{"compound": "TiCoNi2Si2", "space_group": "P21/m", "method": "DFT-LDA", "density of states within about 0.4 eV of the Fermi level [states/eV per atom]": 0.678}
{"compound": "intermetallic SrNiCu₂", "space_group": "R3̄m, #166", "system": "(101̄0) surface plane, 5.9 Å thick film", "method": "GGA-PBEsol", "work function [eV]": 3.55}